Calculated properties

r2SCAN+U gives rhombohedral Sc2AlCrO6 in No. 146 an average Bader volume per Sc atom of 8.5 Å³, an average Bader volume per Al atom of 3.2 Å³, an average Bader volume per Cr atom of 7.7 Å³ and an average Bader volume per O atom of 12.3 Å³.

r2SCAN+rVV10 gives monoclinic Ag3BrCl2 in No. 9 an average Bader volume per Ag atom of 19.3 Å³, an average Bader volume per Br atom of 28.9 Å³ and an average Bader volume per Cl atom of 25.3 Å³.